{"formula": "Cu2InGaSe4", "sg": "I-4", "case": "electrons", "xc": "HSE06 with spin–orbit coupling", "absolute Seebeck coefficient S(T = 600 K) at doping level N = 1e+18 cm⁻³ [uV/K]": -300, "absolute Seebeck coefficient S(T = 600 K) at doping level N = 1e+19 cm⁻³ [uV/K]": -130, "absolute Seebeck coefficient S(T = 600 K) at doping level N = 1e+20 cm⁻³ [uV/K]": -42}
{"formula": "Sr3Co(CN)3", "sg": "P63/m", "xc": "r²SCAN", "high-frequency edge of the phonon DOS [cm⁻¹]": 1781, "average phonon frequency [cm⁻¹]": 433, "T_D derived from the average phonon frequency [K]": 830, "largest gap in the phonon spectrum [cm⁻¹]": 1028, "zero-point vibrational energy [meV per atom]": 80.4, "specific isochoric heat capacity c_v at T = 298 K [J/(g K)]": 0.460}